DFT results

Within r²SCAN+rVV10, In4SnTe4 (space group Pa-3) is found to have a ΔE_f of -0.37 eV atom⁻¹.
Within r²SCAN, Ca₂PtHfSi₂O₁₀ (space group P1̄) is found to have a magnetic moment per atom of 0.00 μB/atom.
AlSbSe₄ (space group I222) was studied in r²SCAN+rVV10, where its magnetic moment per atom equals 0.00 μB/atom.
ScNiAl₂ (space group Cmcm) (elements: metals) was studied in r²SCAN, where its lowest formation energy of an A_B + B_A antisite defect pair equals 1.80 eV.
Within r²SCAN, Ta₁₇Se₄S₃ (space group Pm) is found to have a magnetic moment per atom of 0.00 μB/atom.
Within r²SCAN, the (112) surface of MnAu5In (space group Cm) (slab: large) is found to have a r2SCAN-calculated hydrogen adsorption energy ΔE_H of 0.16 eV, a r²SCAN adsorption energy of CO of -0.54 eV and a difference in adsorption energy (H minus CO) at the r2SCAN level of 0.70 eV.
Within r²SCAN, a (110)-oriented SrPb₂Cd₂S₃F₄ surface (space group C2) is found to have a surface energy per unit area of 0.46 J m-2.
NaCa₂Mg₈Rh₄ (space group I4/mmm) was studied in r²SCAN, where its ΔE_f equals -0.30 eV atom⁻¹.
Within derived from HSE06, and from the study of doping limits (r²SCAN, against HSE06's band edges), Zn₈P₂SeS₃Br₂ (space group P4̄) is found to have an energy difference between the n-type and p-type doping limits of 0.52 eV.
Cd₃TeSe₂ (space group P3m1) was studied in evGW0 from r²SCAN, where its lowest direct quasiparticle bandgap at the evGW₀ level equals 1.28 eV.
Within r²SCAN, BaLu2O4 (space group Pnma) is found to have an average volume per atom of 14.8 Å3/atom.
TbYSb₂ (space group P4/mmm) was studied in r²SCAN (remark: 4f moments left out), where its magnetic moment per atom equals 0.00 μB/atom.